DFT results

CSe2 (Pa-3, cubic)
functional: rVV10
volume per atom: 29 Å³/atom